Computed values

With r²SCAN-D4/SMD//B3LYP-D4, we obtain for the aqueous oxidation of the Si-Si bond of SiF3-Si(SiH3)(GeH3)2 (a cluster model of SiGe) by H2O2 (3 further explicit waters, etchant at 1 mol/L, multistep oxidation) (remark: this method missed its lab check; the change with temperature is unreliable) a log10 of the Eyring rate per bond in s⁻¹ (80 °C, 1 mol/L of etchant) of 7.0.
Calculations on a Cu_Ge center in alpha-germanium (at the measured lattice, charge 0, spin 1/2, about Cs symmetry, nucleus: Ge with 1 Cu at 2.30 Å and 3 Ge at 2.45 Å, 2.3 Å from the atom with the most spin) with DFT-HSE06 (remark: probably depends on the cell's size; sensitive to the k-mesh; rough, as it's sensitive to the k-mesh; the isotropic part lacks core polarization) yield a principal ⁷³Ge hyperfine value (smallest in size) of 4.70 MHz, a principal ⁷³Ge hyperfine value (middle in size) of 4.82 MHz and a principal ⁷³Ge hyperfine value (largest in size) of 5.44 MHz.
With DFT-r2SCAN, we obtain for a hydroxyl's O at interstitial H (charge +1) in a-In–Ga–Zn–O with cation ratio In:Ga:Zn = 2:1:2 (remark: such values missed their lab check; a learned potential made the glass; some sites aren't minima in HSE06; some sites include a lasting rearrangement of the glass) a size of the quadrupole coupling C_Q of ¹⁷O (mean over 28 sites) of 5.15 MHz, a size of the quadrupole coupling C_Q of ¹⁷O (lowest of 28 sites) of 2.99 MHz, a size of the quadrupole coupling C_Q of ¹⁷O (highest of 28 sites) of 6.85 MHz, a scatter (1σ) of the size of the quadrupole coupling C_Q of ¹⁷O (over 28 sites) of 1.04 MHz, a size of the quadrupole coupling C_Q of ¹⁷O (mean over the 4 sites where it's bonded to 2 In) of 5.95 MHz and a size of the quadrupole coupling C_Q of ¹⁷O (mean over the 3 sites where it's bonded to 2 In and 1 Ga) of 3.84 MHz.
With HSE06 on r²SCAN geometries, we obtain for an extra Ag atom in hydrogenated amorphous silicon nitride (SiN:H) with 20% H (charge -1, Fermi level at mid-gap, mean over cells' lowest sites) (remark: not checked against measurements; the glass is a bond-switching model) a solution energy (against a free Ag atom) of -0.20 eV.
With DD-RSH-CAM, we obtain for Mo on Al's site in InAl3P4 in P-43m (an ordered alloy) an emission width at 300 K (electron capture at charge +1) of 0.28 eV.
Calculations on the F_O-Al_Hf associate in HZO (HfZrO4) in Pc, #7 (polar orthorhombic phase, Hf and Zr in alternate (001) planes, charge -1, spin 1/2, on the O site with 2 Hf and 1 Zr at a mean 2.11 Å, about C1 symmetry, nucleus: Hf with 7 O at 2.06 to 2.33 Å, 3.26 Å from the atom with the most spin) with DFT-HSE06 (remark: hardly checked against measurements for such a metal; the isotropic part lacks core polarization) yield a principal ¹⁷⁷Hf hyperfine value (smallest in size) of -5.71 MHz, a principal ¹⁷⁷Hf hyperfine value (middle in size) of -10.9 MHz and a principal ¹⁷⁷Hf hyperfine value (largest in size) of -12.9 MHz.
Calculations on the reaction CH3* + H* → CH4(g) (recombinative desorption) at two bonded surface atoms (Ga-CH3 and P-H) on otherwise clean GaP(110) (1.25 nm² cell) with r²SCAN+rVV10 (remark: its k-points omit Γ, so the gap may be too wide) yield a highest occupied level of the slab (before the step, relative to vacuum) of -5.62 eV, a lowest unoccupied level of the slab (before the step, relative to vacuum) of -3.71 eV and a highest occupied level of the slab (after the step, with any gaseous product gone, relative to vacuum) of -5.79 eV.
With ωB97M-V//ωB97X-D3(BJ), we obtain for the reactant complex of the gas-phase ligand exchange TaCp(CO)4 + Al(CH3)3 → Ta(CH3)(CO)4 + Al(CH3)2Cp (singlet state) (remark: not checked against measurements) an enthalpy at 298 K relative to the separated reactants of -35.6 kJ/mol.
With LC-ωPBE-D3(BJ)/SMD//B3LYP-D4, we obtain for Si–Si bond cleavage in the SiGe cluster model SiH2(OH)-Si(SiH3)2GeH3 by HF2⁻ in aqueous solution (3 extra explicit H2O, [etchant] = 1 M, associative pathway) (remark: this method missed its lab check) a Gibbs energy of the first intermediate relative to the separated reactants (adduct, 25 °C) of 34.1 kJ/mol, a Gibbs energy of the second intermediate relative to the separated reactants (with the bond broken and a new group on the center, 25 °C) of 45.7 kJ/mol and a Gibbs energy of the third transition state relative to the separated reactants (H transfer, 25 °C) of 53.9 kJ/mol.
Calculations on N on O's site with added F near the interface of amorphous Al2O3 on amorphous InGaZnO4 (0.2 Å into the amorphous InGaZnO4 from interface 1) with DFT-r2SCAN (remark: one site in one model; a metastable level in HSE06; the glass itself may hold the carrier; its depth differs with its charge; the same calculation in HSE06 missed its lab check) yield a transition level above valence band of amorphous InGaZnO4 (+1/0) of 1.12 eV and a transition level above valence band of amorphous InGaZnO4 (0/-1) of 1.19 eV.
Calculations on thermal ALD of NiSi on Ni/Si-terminated NiSi(010) (axes b < a < c) from Ni(EtCp)2, then Si2Cl6, then H2 (doses: 10 Pa for 2 s then 100 Pa for 10 s then 100 Pa for 10 s, with 5 s purges) with a mean-field microkinetic model on rev-vdW-DF2 (worse than guessing on published processes) (remark: this model missed its lab check; growth from the precursor alone may be false; the model has no sink for the precursor's carbon, so any that stays limits growth; no growth of NiSi; that may be false, as this functional puts deposition too far uphill) yield a net Ni growth per cycle (100 °C) of 0.012 atoms/nm² and a net Si growth per cycle (100 °C) of 0.0061 atoms/nm².
With DFT-r2SCAN, we obtain for the 48 Ga atoms in a-InGaO (In:Ga = 1:2) (quenched, defect-free, sample ID 8) (remark: not checked against measurements; a learned potential made the glass) a standard deviation over atoms of the initial-state Ga 1s shift of 0.27 eV, a lowest initial-state Ga 1s binding-energy shift (relative to their mean) of -0.59 eV and a highest initial-state Ga 1s binding-energy shift (relative to their mean) of 0.47 eV.
Calculations on Ti on Hf's site next to interstitial O in monoclinic HfO2 in P21/c (charge -1, spin 1/2, about C1 symmetry, nucleus: O with 3 Hf at 2.04 to 2.15 Å, 2.53 Å from the atom with the most spin) with DFT-HSE06 (remark: this charge is never the stable one) yield a net p spin on the atom (in its PAW sphere) of 0.027 electrons.
Calculations on the vapor-phase reaction of SiH3N(CH3)2 with Ga(CH3)3 to form SiH2(CH3)(N(CH3)2) and GaH(CH3)2 with transition-state theory with Eckart tunneling on r²SCAN-D4//ωB97X-D3(BJ) (remark: not checked against measurements) yield a log10 of the rate constant in cm³ molecule⁻¹ s⁻¹ (100 °C, high-pressure limit) of -25.2, a log10 of the rate constant in cm³ molecule⁻¹ s⁻¹ (200 °C, high-pressure limit) of -23.2, a log10 of the rate constant in cm³ molecule⁻¹ s⁻¹ (300 °C, high-pressure limit) of -21.9 and a log10 of the rate constant in cm³ molecule⁻¹ s⁻¹ (400 °C, high-pressure limit) of -21.0.
With binary-encounter-Bethe (BEB) theory on G0W0 levels//ωB97X-D3(BJ), we obtain for gaseous CF3CH2CF3 (name: 1,1,1,3,3,3-hexafluoropropane) (remark: this method missed its lab check) a peak total electron-impact ionization cross section of 12.0 Å².
With r²SCAN+rVV10//rev-vdW-DF2, we obtain for *CH3Br → *CH3 + *Br on the Hf/N-terminated HfN(100) facet (remark: the same calculation in rev-vdW-DF2 missed its lab check; no saddle, as the path falls straight to the products; a reactant or product has no intact minimum) an energy of the proposed path's top relative to the gas-phase reactant of -1.09 eV.
With PBEsol on HSE06 geometries, we obtain for the Si_Zr-Cl_O associate in monoclinic zirconia (charge 0, spin 1/2, on the O site with 3 Zr at a mean 2.09 Å, about C1 symmetry, nucleus: Zr with 7 O at 2.07 to 2.27 Å, 3.18 Å from the atom with the most spin) (remark: not checked against measurements; this charge is never the stable one) a quadrupole coupling eQVzz/h of ⁹¹Zr of -13.9 MHz.
Calculations on an O atom (bonded to 3 In and 1 Zn; 2.57 Å from the defect) at interstitial H (charge -1; as H on metal; nearest metals In at 1.9 Å, In at 2.0 Å, Zn at 2.5 Å, In at 3.0 Å and In at 3.6 Å) in amorphous In-Ga-Zn oxide (In:Ga:Zn = 10:1:1) with LAK on r²SCAN geometries (remark: such values missed their lab check; a learned potential made the glass; usually not the lowest form at this charge) yield a quadrupole coupling C_Q of ¹⁷O of -3.37 MHz.
Calculations on an O atom (bonded to 2 In and 1 Zn; 2.79 Å from the defect) at an O vacancy with one H 3.1 Å away (charge -1; as H on metal; the missing O was bonded to 1 In, 2 Ga and 1 Zn; the metals nearest to the vacant site are Zn at 1.6 Å, In at 2.0 Å, Ga at 2.3 Å, In at 3.2 Å and Ga at 3.4 Å) in amorphous InGaZnO4 with a low mass density of 5.24 g cm⁻³ with DFT-r2SCAN (remark: such values missed their lab check; a learned potential made the glass; it may ionize in a larger cell; metals trap two of the electrons, and in HSE06 such forms are almost never as stable as charge +1) yield a quadrupole coupling C_Q of ¹⁷O of 4.39 MHz and a field-gradient asymmetry η of 0.69.
With PBEsol on HSE06 geometries, we obtain for Ge on La's site next to Y on La's site in hexagonal La2O3 in P-3m1 (charge 0, spin 1/2, about Cs symmetry, nucleus: Ge with 4 O at 1.88 to 1.93 Å, part of the defect and with the most spin) (remark: this charge is never the stable one) a quadrupole coupling eQVzz/h of ⁷³Ge of 17.4 MHz and a net spin on the atom (in its Voronoi cell) of 0.394 electrons.
With RPBE, we obtain for a single Mo adatom on Al(111) with Si in a quarter of its top layer (remark: not checked against measurements; the adatom is metastable, as it's lower once it enters or rearranges the surface; the added element's arrangement is assumed) a hopping diffusion barrier in the easiest direction of 1.485 eV and a barrier for exchange with a surface atom of 0.099 eV.
Calculations on the gas-phase reaction Mo(MeCp)(CO)(NO) + Si(OH)3(Si(OH)3) → Mo(Si(OH)3)2(MeCp)(CO)(NO) (second reactant: a molecular model of an oxygen vacancy, which is an Si-Si bond; surface modeled: silica) with ωB97M-V//ωB97X-D3(BJ) (remark: another of the model's groups binds in the highest saddle, which may lie too low) yield a Eckart tunneling factor at the highest transition state (100 °C) of 1, a Eckart tunneling factor at the highest transition state (200 °C) of 1, a Eckart tunneling factor at the highest transition state (300 °C) of 1 and a Eckart tunneling factor at the highest transition state (400 °C) of 1.
Calculations on S migration by the interstitial mechanism in Ti5Si3 in P63/mcm with DFT-r2SCAN (remark: not checked against measurements; a lower path may have been missed) yield a migration barrier for diffusion along [001] (without zero-point energy) of 3.38 eV and a migration barrier for diffusion along [001] (with zero-point energy) of 3.36 eV.
With ωB97M-V//ωB97X-D3(BJ), we obtain for the gas-phase dissociation MoCl5(hmds)⁻ → MoCl5 + hmds⁻ (hmds: bis(trimethylsilyl)amido) (remark: not checked against measurements; far from the other functionals) a dissociation energy at 0 K of 3.18 eV.
With RPBE ΔSCF on r²SCAN+rVV10 geometries, we obtain for an N atom (bonded to 2 C and Zr, and to Ti of the surface; N-C 1.46 to 1.47 Å, N-Zr 2.33 Å, N-surface Ti 2.26 Å; one of 2 alike) of intact adsorbed ZrCp(NMe2)3 on clean TiN(100) slab (adsorption density 0.86 nm⁻²) (remark: not checked against measurements; the hole is probably overscreened in this small cell) a core-level N 1s binding-energy shift (relative to N bonded to 2 C and Zr in gaseous ZrCp(NMe2)3, a mean over 3 such atoms, after adding the adsorbate-free surface's work function) of -1.16 eV.
With HSE06+D3(BJ), we obtain for an O dangling bond (backed by one Al) with added H near the interface of amorphous Al2O3 on monolayer MoS2 (0.3 angstroms inside the Al2O3 (amorphous) from interface 2) (remark: one site in one model; a nearby site is lower; a lower state of another sort isn't counted; includes a wider rearrangement of the stack; a lower structure may be missing; not checked against measurements) a binding energy (positive if bound) relative to a free H atom (Fermi level at the CBM of monolayer MoS2) of 4.19 eV.
Calculations on the band of the Si-O stretch of OH bonded to Si (mixed with the Si-O stretch of O bonded to Ru and Si; the higher in wavenumber of 2 such; one mode per cell) at the reacting site before the step O-H* + O-Ru(EtCp)* → (O)2Ru* + EtCpH (earlier: Ru(EtCp)(dmpd) binds at O-H and loses dmpd as Hdmpd; dmpd = 2,4-dimethylpentadienyl) on amorphous SiO2 with 4.1 OH per nm² (1.5 nm² cell) with rev-vdW-DF2 (remark: such values missed their lab check in r2SCAN+rVV10; one small patch, and a learned potential made the glass) yield a harmonic wavenumber of 1035 cm-1.
With DFT-r2SCAN, we obtain for Ge-substituted α-Ga2O3 (R-3c, 1.56% Ge on the Ga site, 6.5×10²⁰ cm⁻³) (neutral dopants in a periodic supercell, undoped r2SCAN lattice parameters, without SOC) (remark: the same calculation in HSE06 missed its lab check) a Fermi level above the valence band edge of 4.337 eV, an optical effective mass of the electrons of 0.375 m_e and a unscreened plasma energy of 1.54 eV.
With DFT-HSE06, we obtain for B-site Cu in BN in F-43m (charge 0, spin 1, about C2v symmetry, nucleus: N with 3 B at 1.53 to 1.54 Å and 1 Cu at 1.82 Å, 1.82 Å from the atom with the most spin, mean of 2 alike) an isotropic ¹⁴N hyperfine coupling a of 11.8 MHz, an axial ¹⁴N hyperfine coupling b (A∥ = a + 2b) of 9.09 MHz, a quadrupole coupling eQVzz/h of ¹⁴N of 0.89 MHz, a field-gradient asymmetry η of 0.26, a net spin on the atom (in its Voronoi cell) of 0.316 electrons and a net s spin on the atom (in its PAW sphere) of 0.012 electrons.
With r²SCAN+rVV10, we obtain for the reaction S-S + HBr → S-Br + H-S of one molecule with one S-S bond in GeS2 glass (at one 2.06 Å bond picked as typical, with the attacked S bonded to 1 S and 1 Ge, and the leaving S to 1 S and 1 Ge at an angle of 94° to the bond, in the product) (remark: a learned potential made the glass) a distance from the attacked S to the leaving S of 2.85 Å, a distance from the attacked S to the molecule's Br of 2.25 Å, a distance from the molecule's Br to the transferred H of 5.27 Å and a distance from the leaving S to the transferred H of 1.35 Å.
With DFT-r2SCAN, we obtain for an added Lu atom in Al3Lu in Pm-3m (having taken the site of one Al, which it pushed off) (remark: another form may be the real one) a relaxation volume (216-site supercell) of 41.0 Å³ and a distance from the defect atom to the nearest Al atom of 2.94 Å.
Calculations on N,H-codoped polar orthorhombic HfO2 (Pca2_1) with N on 1.56% and H on 1.56% of the anion sites (relaxed lattice, Hf32O62NH simulation cell) with DFT-r2SCAN (remark: not checked against measurements) yield a Hill bulk modulus of 224 GPa and a Hill shear modulus of 117 GPa.